DFT results

Within DFT-HSE06, Ca<sub>2</sub>Bi<sub>2</sub>O<sub>5</sub> (P2<sub>1</sub>/m, monoclinic) is found to have a net moment of 0.0 μB/atom.
Interstitial C (C<sub>i</sub>) in Sc<sub>2</sub>Zr<sub>3</sub>N<sub>4</sub> (P-3m1, trigonal) was studied in DFT-r2SCAN, where its binding energy of one added C atom equals 1.96 eV, its volume that one added C atom takes up equals 2.1 Å³ and its change of the cell's net moment with one C atom added equals -2.89 μB.
Within DFT-HSE06, HAsO<sub>3</sub> (metaarsenic acid) (P2<sub>1</sub>/c, monoclinic) is found to have a computed band gap of 6.0 eV.
Na<sub>3</sub>Sr<sub>3</sub>GaP<sub>4</sub> (P6<sub>3</sub>mc, hexagonal) was studied in an optimally tuned hybrid (PBE-based), where its tuned share of exact exchange at short range equals 25.4 % and its spread of the Wannier function that it's tuned on equals 3.28 Å².